DFT results

With HSE, we obtain for substitutional yttrium on the ruthenium site in tetragonal perovskite RuSrO$_{3}$ (I4/mcm, #140) (1 in 8) a D(E) averaged from about 0.4 eV below to about 0.4 eV above E$_{F}$ of 0.063 states/eV per atom, a DOS spin polarization near E$_{F}$ of -99.59 %, a M$_{tot}$ per cell of 15 μ_B and a maximum local spin moment of 1.651 μ_B.
With AM05, we obtain for a neutral vacancy on the zirconium sublattice in MoNb$_{2}$ZrN$_{4}$ (P3m1, #156) (32-atom cell) a D(E) averaged from about 0.4 eV below to about 0.4 eV above E$_{F}$ of 0.260 states/eV per atom.
With GGA-PBEsol, we obtain for substitutional bismuth on the tin site in Sn$_{3}$In$_{3}$Y$_{10}$ (P$\bar{6}$2m, #189) (1 in 6) a D(E) averaged from about 0.4 eV below to about 0.4 eV above E$_{F}$ of 0.917 states/eV per atom.
Calculations on substitutional antimony on the tin site (site 2 of 3) in Sn$_{5}$Te$_{7}$ (P$\bar{3}$m1, #164) (1 in 15) with SCAN+rVV10 yield a D(E) averaged from about 0.4 eV below to about 0.4 eV above E$_{F}$ of 0.488 states/eV per atom.
With WC, we obtain for a neutral vacancy on the zinc sublattice (4-fold site) in AlZn$_{3}$Pt$_{4}$Sr$_{2}$ (P$\bar{4}$m2, #115) (40-atom cell) a D(E) averaged from about 0.4 eV below to about 0.4 eV above E$_{F}$ of 0.333 states/eV per atom.
With HSE, we obtain for substitutional aluminum on the silicon site in WTa$_{2}$HfSi$_{2}$ (Fmm2, #42) (1 in 12) a D(E) averaged from about 0.4 eV below to about 0.4 eV above E$_{F}$ of 0.443 states/eV per atom.
With r2SCAN+D3(BJ)+SOC, we obtain for a neutral Ba vacancy (20-fold site) in Ba3Rh7B2 (C2/m) (36-atom cell) a D(E) averaged from about 0.4 eV below to about 0.4 eV above E$_{F}$ of 0.854 states/eV per atom.
With GGA-PBEsol, we obtain for Pd$_{2}$Ca$_{3}$ (R$\bar{3}$, #148) a D(E) averaged from about 0.4 eV below to about 0.4 eV above E$_{F}$ of 0.429 states/eV per atom.
With r2SCAN+SOC, we obtain for a neutral vacancy on the tantalum sublattice (14-fold site) in a sheet of Ta$_{2}$Se (54-atom cell) a D(E) averaged from about 0.4 eV below to about 0.4 eV above E$_{F}$ of 0.521 states/eV per atom.
Calculations on Cu$_{2}$Ni$_{2}$Co (C2, #5) with r²SCAN yield a D(E) averaged from about 0.4 eV below to about 0.4 eV above E$_{F}$ of 0.790 states/eV per atom, a DOS spin polarization near E$_{F}$ of -58.50 % and a maximum local spin moment of 1.955 μ_B.
With DFT-LDA, we obtain for substitutional aluminum on the boron site in MoB$_{3}$ (R$\bar{3}$m, #166) (1 in 24) a D(E) averaged from about 0.4 eV below to about 0.4 eV above E$_{F}$ of 0.144 states/eV per atom.
Calculations on a neutral aluminum interstitial in Al$_{3}$Ga$_{2}$PtSc$_{3}$ (P$\bar{6}$2m, #189) (27-atom cell) with HSE yield a D(E) averaged from about 0.4 eV below to about 0.4 eV above E$_{F}$ of 0.279 states/eV per atom.
With r2SCAN+SOC, we obtain for substitutional lanthanum on the barium site in Ag$_{2}$BaSb$_{2}$ (Cmme, #67) (1 in 6) a D(E) averaged from about 0.4 eV below to about 0.4 eV above E$_{F}$ of 0.255 states/eV per atom.
With r²SCAN, we obtain for Pb substituting for Ag in SrAg2GaGe (I4mm) (1 in 10) a D(E) averaged from about 0.4 eV below to about 0.4 eV above E$_{F}$ of 0.349 states/eV per atom.
Calculations on Te substituting for Mo in Mg2Mo3O8 (P63mc) (1 in 6) with GGA-PBEsol (remark: doubtful: a label or description may not fit the structure that was computed) yield a D(E) averaged from about 0.4 eV below to about 0.4 eV above E$_{F}$ of 0.174 states/eV per atom.
Calculations on neutral hydrogen in an interstitial position in In$_{4}$Mg$_{4}$Ba$_{5}$ (P$\bar{1}$, #2) (26-atom cell) with r²SCAN yield a D(E) averaged from about 0.4 eV below to about 0.4 eV above E$_{F}$ of 0.733 states/eV per atom.
Calculations on substitutional lanthanum on the calcium site in Pd$_{4}$CaP$_{2}$ (P4$_{2}$/mnm, #136) (25% La) with GGA-PBEsol yield a D(E) averaged from about 0.4 eV below to about 0.4 eV above E$_{F}$ of 0.531 states/eV per atom.
Calculations on ordered Ti$_{0.5}$Hf$_{0.5}$Pd$_{3}$ (P4/mmm, #123) with GGA-PBEsol yield a D(E) averaged from about 0.4 eV below to about 0.4 eV above E$_{F}$ of 0.726 states/eV per atom.
With GGA-PBEsol, we obtain for substitutional copper on the platinum site in Pd$_{2}$Pt$_{6}$B (Fm$\bar{3}$m, #225) (1 in 24) a D(E) averaged from about 0.4 eV below to about 0.4 eV above E$_{F}$ of 1.174 states/eV per atom.
Calculations on Co$_{2}$BaP$_{4}$ (I4/mmm, #139) with GGA-PBEsol yield a D(E) averaged from about 0.4 eV below to about 0.4 eV above E$_{F}$ of 0.591 states/eV per atom.
With r²SCAN, we obtain for a neutral Ni vacancy (next to 4 Fe, 6 Ni and 2 Pt) in Fe3Pt2Ni7 (P4/mmm) (48-atom cell) a D(E) averaged from about 0.4 eV below to about 0.4 eV above E$_{F}$ of 0.588 states/eV per atom, a DOS spin polarization near E$_{F}$ of -56.28 %, a M$_{tot}$ per cell of 62.52 μ_B and a maximum local spin moment of 3.371 μ_B.
Calculations on substitutional magnesium on the zinc site in ZnPdLa$_{2}$ (P2$_{1}$/m, #11) (1 in 8) with HSE yield a D(E) averaged from about 0.4 eV below to about 0.4 eV above E$_{F}$ of 0.730 states/eV per atom.
With r²SCAN, we obtain for substitutional bismuth on the manganese site in Ni2In-type CoMnGe (1 in 12) a D(E) averaged from about 0.4 eV below to about 0.4 eV above E$_{F}$ of 0.536 states/eV per atom, a DOS spin polarization near E$_{F}$ of -15.70 %, a M$_{tot}$ per cell of 43.89 μ_B and a maximum local spin moment of 4.210 μ_B.
With GGA-PBEsol, we obtain for a neutral manganese-on-antimony antisite defect in MnCrSb$_{2}$O$_{8}$ (Cmmm, #65) (24-atom cell) (remark: not the ground state; doubtful: the moment doesn't fit the electron count, so bands are partly filled on this k-mesh) a D(E) averaged from about 0.4 eV below to about 0.4 eV above E$_{F}$ of 0.320 states/eV per atom, a DOS spin polarization near E$_{F}$ of 75.06 %, a M$_{tot}$ per cell of 15.84 μ_B and a maximum local spin moment of 2.951 μ_B.
With AM05, we obtain for Mo substituting for Cr in HfCrAs (P31m) (1 in 9) a D(E) averaged from about 0.4 eV below to about 0.4 eV above E$_{F}$ of 0.720 states/eV per atom.
Calculations on Mg$_{2}$Si (Pnma, #62) with GGA-PBEsol yield a D(E) averaged from about 0.4 eV below to about 0.4 eV above E$_{F}$ of 0.228 states/eV per atom.
With rev-vdW-DF2, we obtain for 3R-TaS$_{2}$ a D(E) averaged from about 0.4 eV below to about 0.4 eV above E$_{F}$ of 0.648 states/eV per atom.
Calculations on MoNbHf$_{4}$C$_{2}$N$_{4}$ (P1, #1) with r²SCAN yield a D(E) averaged from about 0.4 eV below to about 0.4 eV above E$_{F}$ of 0.349 states/eV per atom and an excess enthalpy over a mechanical mixture of Amm2 Hf$_{4}$NbMoN$_{6}$ and Amm2 Hf$_{4}$NbMoC$_{6}$ of -9.375 meV per atom.
Calculations on Bi$_{2}$AuY (P4/mmm, #123) with r²SCAN yield a D(E) averaged from about 0.4 eV below to about 0.4 eV above E$_{F}$ of 0.450 states/eV per atom.
Calculations on a neutral palladium interstitial in Pd$_{3}$RhGe$_{4}$ (Pm, #6) (32-atom cell) with r2SCAN+SOC yield a D(E) averaged from about 0.4 eV below to about 0.4 eV above E$_{F}$ of 0.261 states/eV per atom.
With HSE06+D3(BJ), we obtain for substitutional niobium on the tantalum site (next to 6 S) in WTaS$_{3}$Se (P1, #1) (1 in 4) (remark: doubtful: the cells may differ in a second way, such as a distortion that only some of them made, so their differences needn't come from the stated change) a D(E) averaged from about 0.4 eV below to about 0.4 eV above E$_{F}$ of 0.237 states/eV per atom.
Calculations on a neutral Nb vacancy (site 4 of 5) in Nb12Pd3In (Pmmm) (32-atom cell) with r2SCAN-L yield a D(E) averaged from about 0.4 eV below to about 0.4 eV above E$_{F}$ of 1.068 states/eV per atom.